compound	symmetry	functional	energy of formation [eV per atom]
Sr2CuAsO	P21/m	PBEsol	-1.49